First-principles data

| compound | case | functional | remark | shortest Pd–Pd bond length [Å] | largest bonded Pd–Pd distance [Å] | surface–adsorbate Pd–W bond length [Å] |
|---|---|---|---|---|---|---|
| adsorbate-free Pd (111) facet | surface Pd atom (bonded to 9 Pd, and to W of the adsorbate; 0.1 Å above the adsorbate-free surface's top heavy atom; one of 2 alike) beside the adsorbed product of the step WCl5 → WCl4* + Cl*, adsorbate coverage of 0.95 per nm² | r2SCAN+rVV10 | the product may have lower forms | 2.67 | 2.89 | 2.91 |